{"compound": "rhombohedral indium(II) selenide", "system": "sheet, 1L nanosheet", "method": "HSE06", "ionization potential (IP) [eV]": 6.51}
{"compound": "hexagonal close-packed aluminium(11-20)", "system": "4.3-Å-thick slab", "method": "PBE", "workfunction [eV]": 4.14, "measured": "Al (Fm-3m): work function 4.1 eV (typical value)"}
{"compound": "monoclinic Al3As3Ga2InP3", "space_group": "Cm", "method": "r²SCAN", "remark": "doubtful: it includes the strain energy of another functional's geometry", "formation energy from the elements [eV per atom]": -0.55}
{"compound": "hexagonal HfMoN2", "space_group": "P-6m2", "method": "PBE", "density of electronic states g(E) within roughly 0.2 eV on either side of the Fermi level [states/eV per atom]": 0.281, "mean Fermi velocity ⟨v_F⟩ [10⁵ m/s]": 2.322}
{"compound": "In3AlP3As", "space_group": "Aem2", "method": "HSE06@PBE", "theoretical bandgap energy [eV]": 1.64}
{"compound": "orthorhombic CaCl2", "space_group": "Pnnm", "system": "Te substituting for Cl, 1 in 16", "method": "r²SCAN", "energy of substitution [eV]": 3.59}
{"compound": "rhombohedral MoW4", "space_group": "R-3m", "method": "AM05", "density of electronic states g(E) within roughly 0.2 eV on either side of the Fermi level [states/eV per atom]": 0.447}
{"compound": "orthorhombic Al2GaP3", "space_group": "Imm2", "method": "HSE06@PBE", "theoretical smallest direct gap [eV]": 2.633}